clean CoSi2(111) surface with Si–Co–Si trilayer termination, C atom (bonded to 3 H and C) of intact adsorbed EtSH, θ = 0.91 nm⁻²
functional: RPBE ΔSCF on r²SCAN+rVV10 geometries
remark: not checked against measurements; the hole is probably overscreened in this small cell; a charge-transfer final state, so the main line may lie higher
core-level C 1s binding-energy shift (relative to C bonded to 3 H and C in gaseous EtSH, after adding the adsorbate-free surface's work function): -0.35 eV

4H-SiC (P63mc), B on C's site next to interstitial C, 4H polytype, charge -1, on the C site with 4 Si at 1.89 Å, atom: C with 1 B at 1.45 Å and 3 Si at 1.78 to 1.93 Å, part of the defect
functional: HSE06 ΔSCF on r²SCAN geometries
remark: such values missed their lab check
C 1s core-level shift with respect to the site-averaged pristine bulk value: -1.97 eV

pristine Ru(0001), C atom (bonded to H, 2 C and Co; one of 5 alike) of intact adsorbed CoCp(CO)2, θ = 0.99 nm⁻²
functional: PBEsol ΔSCF on r²SCAN+rVV10 geometries
remark: not checked against measurements; at best metastable, as a reacted form is lower
core-level C 1s binding-energy shift (relative to C bonded to H, 2 C and Co in gaseous CoCp(CO)2, after adding the adsorbate-free surface's work function): -1.47 eV

silanol-terminated SiO2 (α-cristobalite, (101) face) with 4.9 single ≡Si–OH sites per nm², C atom (in C4H10AlO4; bonded to 2 H, O and Al) of the adsorbed product of the step O-AlMe(OiPr)* + O3 → O-Al(OiPr)(CH2-OOOH)* (earlier: AlMe2(OiPr) monomer binds at O-H and loses Me as CH4), θ = 0.61 nm⁻²
functional: r²SCAN ΔSCF on r²SCAN+rVV10 geometries
remark: not checked against measurements; the product may have lower forms
chemical shift of the carbon 1s binding energy relative to carbon bound to 3 H and Al in dimethylaluminium isopropoxide vapour: 1.49 eV
initial-state part of the C 1s shift (relative to C bonded to 3 H and Al in gaseous AlMe2(OiPr)): 2.24 eV
final-state (screening) part of the C 1s shift (relative to C bonded to 3 H and Al in gaseous AlMe2(OiPr)): -0.75 eV

clean NiAl(110), C atom (bonded to 2 H and C, and to Ni of the surface; one of 2 alike) of intact adsorbed C2H4, θ = 1.08 nm⁻²
functional: r²SCAN ΔSCF on r²SCAN+rVV10 geometries
remark: not checked against measurements
C 1s core-level shift relative to C bonded to 2 H and one C in gas-phase C2H4 after adding the work function of the adsorbate-free surface: -2.05 eV
initial-state contribution to the C 1s core-level shift relative to C bonded to 2 H and C in gas-phase C2H4 (work function of the adsorbate-free surface added): 1.56 eV
C 1s binding-energy shift due to final-state screening (relative to C with bonds to 2 H and C in C2H4 vapour, after adding the adsorbate-free surface's work function): -3.61 eV

bare monoclinic HfO2(-111), C atom (in C5H7O2; bonded to H and 2 C) of reacted acetylacetone (enol) (split into C5H7O2 (on Hf) and H (on O)), coverage 0.76 per nm²
functional: PBEsol ΔSCF on r²SCAN+rVV10 geometries
remark: not checked against measurements; other products may be lower
ΔEB(C 1s) relative to gas-phase acacH (C bonded to H and 2 C): -0.60 eV

InGaZnO4 (amorphous, 6.9 surface OH per nm²), C atom (bonded to 3 H and N; one of 8 alike) of intact adsorbed Sn(NMe2)4, θ = 0.86 nm⁻²
functional: PBEsol ΔSCF on r²SCAN+rVV10 geometries
remark: not checked against measurements; one small patch, and a learned potential made the glass; the surface is metastable, as it has a lower form; at best metastable, as a reacted form is lower
C 1s core-level shift (CLS) referenced to C with 3 H and one N as bonded neighbors in the isolated Sn(NMe2)4 molecule: -0.52 eV

SiO2 on diamond(111), C atom (bonded to 4 C at 1.54 Å; 4.8 Å into the diamond from the interface) in a stack
functional: PBEsol ΔSCF on HSE06 geometries
remark: atoms' shifts narrowly missed their lab check; one small model of the interface
core-level C 1s binding-energy shift (relative to the mean line inside the diamond): 0.00 eV
initial-state part of the C 1s shift (relative to the mean line inside the diamond): 0.00 eV
final-state (screening) part of the C 1s shift (relative to the mean line inside the diamond): 0.00 eV